Relaxed structures from a DFT study of the gas-phase ligand exchange Rh(EtCp)(chd) + AlH3 → RhH(chd) + AlH2(EtCp); chd: 1,3-cyclohexadiene

They can include metastable forms and fragments. Learned potentials proposed many of the starting structures.

The reactants' complex (1 Al, 13 C, 20 H and 1 Rh atoms, singlet), relaxed in ωB97X-D3(BJ):
35
pbc="F F F"
Rh 0.491 0.017 -0.164
C -2.46 0.736 2.113
H -3.525 0.604 2.36
H -2.055 1.501 2.793
H -2.387 1.134 1.089
C -1.703 -0.584 2.242
H -2.18 -1.361 1.622
H -1.763 -0.947 3.283
C -0.25 -0.494 1.86
C 0.553 -1.58 1.352
H 0.197 -2.59 1.15
C 1.873 -1.096 1.156
H 2.715 -1.665 0.763
C 1.911 0.28 1.557
H 2.803 0.904 1.606
C 0.603 0.636 2.026
H 0.326 1.601 2.443
C 0.607 0.832 -2.114
H 1.131 1.759 -2.352
C -0.754 0.829 -1.66
H -1.288 1.764 -1.481
C -1.237 -0.46 -1.302
H -2.184 -0.489 -0.752
C -0.941 -1.681 -2.156
H -1.617 -1.683 -3.029
H -1.183 -2.587 -1.579
C 0.534 -1.691 -2.591
H 1.05 -2.577 -2.19
H 0.628 -1.749 -3.69
C 1.242 -0.445 -2.091
H 2.332 -0.434 -2.207
Al 1.542 2.633 0.006
H 0.313 3.363 -0.718
H 2.876 2.381 -0.846
H 1.798 3.138 1.503

An intermediate (1 Al, 13 C, 20 H and 1 Rh atoms, singlet), relaxed in ωB97X-D3(BJ):
35
pbc="F F F"
Rh -0.951 0.704 -0.717
C 1.152 -0.489 2.912
H 1.378 -0.828 3.936
H 0.511 0.405 2.975
H 0.568 -1.282 2.419
C 2.435 -0.19 2.133
H 3.05 0.536 2.69
H 3.039 -1.113 2.067
C 2.197 0.347 0.745
C 1.452 -0.328 -0.295
H 1.073 -1.348 -0.236
C 1.442 0.476 -1.437
H 1.144 0.168 -2.44
C 2.127 1.74 -1.115
H 2.683 2.3 -1.876
C 2.626 1.557 0.246
H 3.211 2.298 0.798
C -2.891 0.132 -1.298
H -3.545 0.865 -1.776
C -2.77 0.071 0.127
H -3.328 0.754 0.771
C -1.75 -0.806 0.602
H -1.516 -0.746 1.668
C -1.583 -2.174 -0.041
H -0.657 -2.642 0.327
H -2.405 -2.834 0.291
C -1.565 -2.057 -1.576
H -2.243 -2.796 -2.039
H -0.56 -2.279 -1.97
C -1.948 -0.657 -2.02
H -1.885 -0.471 -3.098
Al 0.368 2.689 -0.742
H 0.337 4.272 -0.697
H -0.383 1.756 0.54
H -0.811 1.973 -1.872
